Simulation summary

B31 nickel monosilicide, diffusion of silicon-site phosphorus via silicon vacancies, path: the lowest for long-range travel / RPBE (remark: not checked against measurements) / E_mig: 1.37 eV
rhodium [Fm-3m, No. 225], rhodium vacancy diffusion, diffusion of a constituent element / optB86b-vdW on r2SCAN geometries (remark: not checked against measurements) / migration barrier in all three dimensions: 1.90 eV